Calculated properties

When rhombohedral Sr2BiI in R-3m is calculated with r2SCAN, the C13 is 13.77 GPa, the C33 is 31.15 GPa, the C44 is 13.42 GPa, the Hill-averaged Poisson ratio is 0.249, the aggregate compressional wave velocity VP is 2.816 km/s and the polycrystalline transverse sound velocity is 1.628 km/s.
When rhombohedral CaMgSe2 in R-3m is calculated with PBEsol, the C13 is 36.23 GPa, the C33 is 103.0 GPa, the C44 is 39.17 GPa, the Hill-averaged Poisson ratio is 0.244, the aggregate compressional wave velocity VP is 5.111 km/s and the polycrystalline transverse sound velocity is 2.976 km/s.
We ran HSE06 on rhombohedral YSc2N in R-3m and found that its C13 is 25.17 GPa, its C33 is 142.1 GPa, its C44 is 14.90 GPa, its Hill-averaged Poisson ratio is 0.326, its aggregate compressional wave velocity VP is 5.264 km/s and its polycrystalline transverse sound velocity is 2.674 km/s.
We ran PBEsol on Nb2MoAu in P4/mmm and found that its C13 is 179.8 GPa, its C33 is 240.2 GPa, its C44 is 66.46 GPa, its ħω_p (directional average) is 5.138 eV, its ωp (basal plane) is 5.022 eV and its Drude plasma energy ħω_p along the c axis is 5.362 eV.
We ran PBEsol on rhombohedral Pb2AlTaO6 in R-3 and found that its C13 is 114.2 GPa, its C33 is 334.1 GPa, its C44 is 90.28 GPa, its Hill-averaged Poisson ratio is 0.280, its aggregate compressional wave velocity VP is 5.643 km/s and its polycrystalline transverse sound velocity is 3.121 km/s.
When tetragonal La2InSi in P4/mmm is calculated with PBEsol, the C13 is 43.74 GPa, the C33 is 84.77 GPa, the C44 is 32.21 GPa, the ħω_p (directional average) is 3.835 eV, the ωp (basal plane) is 3.762 eV and the Drude plasma energy ħω_p along the c axis is 3.977 eV.
When CaIn2PbCl6 in R3 is calculated with PBEsol, the C13 is 17.29 GPa, the C33 is 18.92 GPa, the C44 is 8.78 GPa, the Hill-averaged Poisson ratio is 0.373, the aggregate compressional wave velocity VP is 2.787 km/s and the polycrystalline transverse sound velocity is 1.255 km/s.
We ran PBEsol on tetragonal RbNa4CuO2Se in P4/mmm and found that its C13 is 14.61 GPa, its C33 is 90.95 GPa, its C44 is 7.68 GPa, its Hill-averaged Poisson ratio is 0.297, its aggregate compressional wave velocity VP is 4.268 km/s and its polycrystalline transverse sound velocity is 2.292 km/s.
We ran PBEsol on hexagonal RbScTe2 in P6_3/mmc and found that its C13 is 20.13 GPa, its C33 is 59.50 GPa, its C44 is 20.89 GPa, its Hill-averaged Poisson ratio is 0.255, its aggregate compressional wave velocity VP is 3.437 km/s and its polycrystalline transverse sound velocity is 1.970 km/s.
We ran PBEsol on tetragonal CuZn2AlS4 in I-42m and found that its C13 is 70.49 GPa, its C33 is 114.7 GPa, its C44 is 49.13 GPa, its Hill-averaged Poisson ratio is 0.316, its aggregate compressional wave velocity VP is 5.815 km/s and its polycrystalline transverse sound velocity is 3.016 km/s.
We ran PBEsol on tetragonal CaHfCu2 in P4/mmm and found that its C13 is 45.75 GPa, its C33 is 141.1 GPa, its C44 is 32.89 GPa, its ħω_p (directional average) is 4.028 eV, its ωp (basal plane) is 4.641 eV and its Drude plasma energy ħω_p along the c axis is 2.366 eV.
When hexagonal PdAg in P-6m2 is calculated with PBEsol, the C13 is 105.0 GPa, the C33 is 267.0 GPa, the C44 is 39.55 GPa, the Hill-averaged Poisson ratio is 0.347, the aggregate compressional wave velocity VP is 4.490 km/s and the polycrystalline transverse sound velocity is 2.173 km/s.
We ran PBEsol on CoAgSn2 in P-3m1 and found that its C13 is 73.78 GPa, its C33 is 165.9 GPa, its C44 is 53.82 GPa, its ħω_p (directional average) is 5.529 eV, its ωp (basal plane) is 6.410 eV and its Drude plasma energy ħω_p along the c axis is 3.087 eV.
We ran PBEsol on tetragonal TiCu2Ga in P4/mmm and found that its C13 is 126.2 GPa, its C33 is 166.2 GPa, its C44 is 78.15 GPa, its ħω_p (directional average) is 4.995 eV, its ωp (basal plane) is 4.272 eV and its Drude plasma energy ħω_p along the c axis is 6.192 eV.
When tetragonal AgHfPd2 in P4/mmm is calculated with PBEsol, the C13 is 112.7 GPa, the C33 is 277.1 GPa, the C44 is 68.69 GPa, the ħω_p (directional average) is 4.830 eV, the ωp (basal plane) is 5.171 eV and the Drude plasma energy ħω_p along the c axis is 4.063 eV.
When tetragonal SrCa2Zn in P4mm is calculated with PBEsol, the C13 is 14.38 GPa, the C33 is 34.45 GPa, the C44 is 14.89 GPa, the ħω_p (directional average) is 3.420 eV, the ωp (basal plane) is 3.358 eV and the Drude plasma energy ħω_p along the c axis is 3.541 eV.
We ran PBEsol on trigonal Zn3SeTe2 in P3m1 and found that its C13 is 31.77 GPa, its C33 is 100.2 GPa, its C44 is 22.03 GPa, its Hill-averaged Poisson ratio is 0.298, its aggregate compressional wave velocity VP is 3.941 km/s and its polycrystalline transverse sound velocity is 2.113 km/s.
We ran PBEsol on rhombohedral Tl3BiSe3 in R3m and found that its C13 is 19.26 GPa, its C33 is 26.26 GPa, its C44 is 8.36 GPa, its Hill-averaged Poisson ratio is 0.335, its aggregate compressional wave velocity VP is 2.004 km/s and its polycrystalline transverse sound velocity is 0.999 km/s.
We ran PBEsol on tetragonal CsAgSe in P4/nmm and found that its C13 is 16.12 GPa, its C33 is 28.41 GPa, its C44 is 9.12 GPa, its Hill-averaged Poisson ratio is 0.281, its aggregate compressional wave velocity VP is 2.475 km/s and its polycrystalline transverse sound velocity is 1.365 km/s.
We ran PBEsol on LuZrTaO6 in P42nm and found that its C13 is 139.4 GPa, its C33 is 436.4 GPa, its C44 is 83.08 GPa and its Hill-averaged Poisson ratio is 0.307.
We ran PBEsol on hexagonal NaCdP in P6_3/mmc and found that its C13 is 16.02 GPa, its C33 is 23.39 GPa, its C44 is 15.22 GPa, its Hill-averaged Poisson ratio is 0.266, its aggregate compressional wave velocity VP is 3.885 km/s and its polycrystalline transverse sound velocity is 2.193 km/s.
We ran LDA on tetragonal BiGaO2S in P4mm and found that its C13 is 67.03 GPa, its C33 is 141.8 GPa, its C44 is 29.90 GPa, its Hill-averaged Poisson ratio is 0.322, its aggregate compressional wave velocity VP is 4.902 km/s and its polycrystalline transverse sound velocity is 2.513 km/s.
When Sc2O2S in P-3m1 is calculated with PBEsol, the C13 is 97.23 GPa, the C33 is 246.3 GPa, the C44 is 95.52 GPa, the Hill-averaged Poisson ratio is 0.275, the aggregate compressional wave velocity VP is 8.093 km/s and the polycrystalline transverse sound velocity is 4.505 km/s.
When tetragonal FeRh3Al2 in P4/mmm is calculated with HSE06, the C13 is 164.8 GPa, the C33 is 330.5 GPa, the C44 is 120.0 GPa, the maximum local spin moment is 3.718 μ_B, the Hill-averaged Poisson ratio is 0.303 and the aggregate compressional wave velocity VP is 6.288 km/s.
We ran rVV10 on rhombohedral Sn2MoSiO6 in R3 and found that its C13 is 16.37 GPa, its C33 is 29.58 GPa, its C44 is 14.60 GPa and its Hill-averaged Poisson ratio is 0.331.
When tetragonal MgPdZn2 in P4/mmm is calculated with PBEsol, the C13 is 87.04 GPa, the C33 is 137.6 GPa, the C44 is 63.80 GPa, the ħω_p (directional average) is 8.367 eV, the ωp (basal plane) is 8.718 eV and the Drude plasma energy ħω_p along the c axis is 7.618 eV.
We ran PBEsol on tetragonal Co2Al3 in I4/mmm and found that its C13 is 124.3 GPa, its C33 is 207.7 GPa, its C44 is 130.8 GPa, its maximum local spin moment is 0.563 μ_B, its Hill-averaged Poisson ratio is 0.270 and its aggregate compressional wave velocity VP is 7.131 km/s.
We ran PBEsol on tetragonal ordered Ba0.8Ca0.2S in I4/mmm and found that its C13 is 18.06 GPa, its C33 is 107.0 GPa, its C44 is 19.29 GPa, its Hill-averaged Poisson ratio is 0.261, its aggregate compressional wave velocity VP is 4.500 km/s and its polycrystalline transverse sound velocity is 2.558 km/s.
We ran PBEsol on tetragonal TaMo2Ga in P4/mmm and found that its C13 is 159.4 GPa, its C33 is 401.0 GPa, its C44 is 90.59 GPa, its ħω_p (directional average) is 4.518 eV, its ωp (basal plane) is 3.411 eV and its Drude plasma energy ħω_p along the c axis is 6.162 eV.
We ran r2SCAN on tetragonal ScCuMnGe2 in I-4m2 and found that its C13 is 74.81 GPa, its C33 is 181.9 GPa, its C44 is 41.62 GPa, its maximum local spin moment is 3.521 μ_B, its Hill-averaged Poisson ratio is 0.309 and its aggregate compressional wave velocity VP is 5.037 km/s.
We ran HSE06 on Ba3Cu2Cd2As4 in P-3m1 and found that its C13 is 27.30 GPa, its C33 is 85.96 GPa, its C44 is 31.48 GPa, its Hill-averaged Poisson ratio is 0.230, its aggregate compressional wave velocity VP is 3.982 km/s and its polycrystalline transverse sound velocity is 2.359 km/s.
We ran PBEsol on GeSi13 in R3m and found that its C13 is 43.21 GPa, its C33 is 189.2 GPa, its C44 is 55.20 GPa, its Hill-averaged Poisson ratio is 0.229, its hardness (Vickers, empirical estimate) is 9.194 GPa and its aggregate compressional wave velocity VP is 8.212 km/s.